First-principles data

We ran r²SCAN+rVV10//rev-vdW-DF2 on NiCp adsorbed on Al/Ni-terminated NiAl(110) precovered with 1.8 Ni(Cp) per nm² (1.64 nm² cell) (remark: the same calculation in rev-vdW-DF2 missed its lab check on clean surfaces; the clean surface's cell may differ in width) and found that its coverage-induced change in adsorption energy from the clean surface (positive if weaker) is 0.13 eV.

When SiHI₂ on Si-terminated CoSi₂(111) with 6.3 I atoms per nm² preadsorbed (1.12 nm² cell) is calculated with r²SCAN+rVV10//rev-vdW-DF2 (remark: the same calculation in rev-vdW-DF2 missed its lab check on clean surfaces; an adsorbed state may be short-lived), the coverage-induced change in adsorption energy from the clean surface (positive if weaker) is 1.11 eV.

When SiI₃_ad on the CoSi(100) facet terminated by both Co and Si and already bearing O adatoms at an areal density of 7.7 nm⁻² (1.17 nm² cell) is calculated with r²SCAN+rVV10//rev-vdW-DF2 (remark: the same calculation in rev-vdW-DF2 missed its lab check on clean surfaces; the surface itself rearranges; the layer rearranges into a lower form than its reference; an adsorbed state may be short-lived; the layer has a lower arrangement that the search missed; the slab's lower magnetic state isn't used), the coverage-induced change in adsorption energy from the clean surface (positive if weaker) is 0.02 eV.

When TiI4 adsorbed on Si-terminated C54-TiSi2(111) precovered with 8.8 Si per nm² (1.36 nm² cell) is calculated with optB88-vdW//rev-vdW-DF2 (remark: the same calculation in rev-vdW-DF2 missed its lab check on clean surfaces; an adsorbed state may be short-lived), the coverage-induced change in adsorption energy from the clean surface (positive if weaker) is 0.40 eV.

When SiHCl₂* on acac-precovered NiSi(111) (mixed Ni–Si termination, 1.9 acac ligands/nm²) (1.54 nm² cell, acac: acetylacetonate) is calculated with optB88-vdW//rev-vdW-DF2 (remark: the same calculation in rev-vdW-DF2 missed its lab check on clean surfaces; the clean surface's cell may differ in width), the coverage-induced change in adsorption energy from the clean surface (positive if weaker) is 0.09 eV.

We ran optB88-vdW//rev-vdW-DF2 on SiH3Cl adsorbed on Si-terminated tetragonal MoSi2(112) precovered with 19.4 Mo per nm² (1.24 nm² cell) (remark: the same calculation in rev-vdW-DF2 missed its lab check on clean surfaces; an adsorbed state may be short-lived; it may split as it lands; it binds differently on the clean surface) and found that its coverage-induced change in adsorption energy from the clean surface (positive if weaker) is -0.55 eV.

When MoBr₄ adsorbed on Mo(110) already carrying 23.2 B adatoms per square nanometre (1.12 nm² cell) is calculated with RPBE//rev-vdW-DF2 (remark: the same calculation in rev-vdW-DF2 missed its lab check on clean surfaces; an adsorbed state may be short-lived; it may split as it lands; it binds differently on the clean surface), the coverage-induced change in adsorption energy from the clean surface (positive if weaker) is 4.49 eV.

When Ru(tmm)(CO)3 adsorbed on Ru(0001) precovered with 7.5 NH per nm² (1.59 nm² cell, tmm: trimethylenemethane) is calculated with RPBE//rev-vdW-DF2 (remark: the same calculation in rev-vdW-DF2 missed its lab check on clean surfaces; an adsorbed state may be short-lived), the coverage-induced change in adsorption energy from the clean surface (positive if weaker) is 1.39 eV.

When atomic Al adsorbed on Al-terminated θ-CuAl2(001) precovered with 2.7 dmap per nm² (1.83 nm² cell, dmap: 1-dimethylamino-2-propoxide) is calculated with r²SCAN+rVV10//rev-vdW-DF2 (remark: the same calculation in rev-vdW-DF2 missed its lab check on clean surfaces; the surface itself rearranges; the search may have missed a lower arrangement of the layer; the clean surface's cell may differ in width), the coverage-induced change in adsorption energy from the clean surface (positive if weaker) is 0.20 eV.

When N₂ adsorbed on Rh(111) already carrying 9.9 O adatoms per square nanometre (1.01 nm² cell) is calculated with rev-vdW-DF2 (remark: this method missed its lab check on clean surfaces; the search may have missed a lower arrangement of the layer; it binds differently on the clean surface), the coverage-induced change in adsorption energy from the clean surface (positive if weaker) is 0.50 eV.

We ran optB88-vdW//rev-vdW-DF2 on Ru(tmm)(CO)3 adsorbed on Al-terminated RuAl(100) precovered with 14.9 Al per nm² (1.61 nm² cell, tmm: trimethylenemethane) (remark: the same calculation in rev-vdW-DF2 missed its lab check on clean surfaces; the surface itself rearranges; an adsorbed state may be short-lived; the layer is metastable; it binds differently on the clean surface) and found that its coverage-induced change in adsorption energy from the clean surface (positive if weaker) is -0.25 eV.

We ran optB88-vdW//rev-vdW-DF2 on RhCl(CO)₂_ad on the RhAl(110) facet terminated by both Al and Rh and already bearing H adatoms at an areal density of 11.9 nm⁻² (1.01 nm² cell) (remark: the same calculation in rev-vdW-DF2 missed its lab check on clean surfaces; an adsorbed state may be short-lived; it may split as it lands) and found that its coverage-induced change in adsorption energy from the clean surface (positive if weaker) is 0.28 eV.

When C* on N-precovered, Al/Sc-terminated Al₃Sc(111) (14.6 N/nm²) (1.16 nm² cell) is calculated with RPBE//rev-vdW-DF2 (remark: the same calculation in rev-vdW-DF2 missed its lab check on clean surfaces; the surface itself rearranges; the layer rearranges into a higher form than its reference, and a lower one may exist; an adsorbed atom has sunk below the surface; the layer has a lower arrangement that the search missed; may include a further rebuilding of the surface), the coverage-induced change in adsorption energy from the clean surface (positive if weaker) is -1.21 eV.

We ran RPBE//rev-vdW-DF2 on PF₃ adsorbed on Ir(111) already carrying 5.0 P adatoms per square nanometre (1.61 nm² cell) (remark: the same calculation in rev-vdW-DF2 missed its lab check on clean surfaces; the surface itself rearranges; the layer rearranges into a higher form than its reference, and a lower one may exist; the clean surface's cell may differ in width) and found that its coverage-induced change in adsorption energy from the clean surface (positive if weaker) is 0.74 eV.

We ran rev-vdW-DF2 on IrH(PF3)4 adsorbed on Si-terminated IrSi(011) (axes b < a < c) precovered with 5.1 Cl per nm² (1.57 nm² cell) (remark: this method missed its lab check on clean surfaces; it binds differently on the clean surface) and found that its coverage-induced change in adsorption energy from the clean surface (positive if weaker) is 0.56 eV.

When atomic H adsorbed on Ru/Si-terminated CsCl-type RuSi(110) precovered with 1.2 dmbd per nm² (1.7 nm² cell, dmbd: 2,3-dimethylbutadiene) is calculated with RPBE//rev-vdW-DF2 (remark: the same calculation in rev-vdW-DF2 missed its lab check on clean surfaces; the clean surface's cell may differ in width), the coverage-induced change in adsorption energy from the clean surface (positive if weaker) is -0.15 eV.